crystal & case & method & remark & result \\
\hline
antiparallel bilayer of GaSe-type AlSe on ZrS2 with its upper layer shifted 5/6 of the cell's long diagonal from AbC CbbC stacking & site letters ordered from the bottom, upper-case letters for anions, strained to a shared in-plane lattice, AbC AccA configuration at 1/3 & r2SCAN+rVV10 & not checked against measurements & energy relative to AbC AccA stacking 43.43 meV per unit cell; interlayer separation measured between the facing planes of atoms 3.524 angstrom; electrostatic potential jump from the vacuum below to the vacuum above 116.7 mV \\
bilayer of GaSe-type Ga2SeTe (Se-Ga-Ga-Te from the bottom) on SnSe2 in AbC CbbC stacking & site letters run upward, cations lowercase and anions uppercase, layers constrained to equal in-plane lattice constants & optB86b-vdW & not checked against measurements; rough, as the gap is nearly or fully closed; sensitive to the choice of valence shells & energy relative to AbC AccA stacking 84.85 meV per unit cell; interlayer separation measured between the facing planes of atoms 3.810 angstrom \\